Calculated properties

Compound & Case & Method & Remark & Change in initial-state N 1s binding energy caused by the defect at one atom 0.0 Å from its centre [eV] & Change in initial-state Si 2p binding energy caused by the defect at one atom 1.7 Å from its centre [eV] & Change in initial-state Si 2p binding energy caused by the defect at one atom 1.8 Å from its centre [eV] & Change in initial-state Ga 2p binding energy caused by the defect at one atom 2.0 Å from its centre [eV] & Change in initial-state N 1s binding energy caused by the defect at one atom 2.6 Å from its centre [eV] & Change in initial-state N 1s binding energy caused by the defect at one atom 2.8 Å from its centre [eV] \\
\hline
Si3N4 on polar-face Al0.25Ga0.75N & N dangling bond (backed by two Si and one Ga) (charge 0; spin moment 1 μB; 1.3 Å into the amorphous Si3N4 from the interface at the metal face (0001) of Al0.25Ga0.75N; nearest its centre are N at 0.0 Å, Si at 1.7 Å and Si at 1.8 Å) in a stack & PBEsol on HSE06 geometries & atoms' shifts narrowly missed their lab check; one small model of the interface; the carrier is trapped on other atoms nearby & -1.38 & -0.56 & -0.85 & -0.48 & 0.27 & 0.28 \\